Calculated properties

| compound | system | theory | Zr–N interatomic distance for the new bond in the product structure [Å] |
|---|---|---|---|
| β-Si3N4(0001) surface with 6.0 NH2/nm² and 6.0 NH/nm² | reaction N-Zr(NMe2)3* + N2H4 → N-Zr(NMe2)2(NHNH2)* + HNMe2 (co-reactant's ligand exchange; following N-H* + Zr(NMe2)4 → N-Zr(NMe2)3* + HNMe2; the grafted Zr is bonded to one NH and one NH2 of the surface), A_cell = 1.50 nm² | r²SCAN+rVV10 | 2.16 |